First-principles data

formula, space group, functional, remark, energy of mixing from In3GaAs4 and In3GaSb4 in the Amm2 structure [meV/atom]
In3GaSbAs3, Pm, r2SCAN, doubtful: the cell and its end members may not have kept one structure, 22.92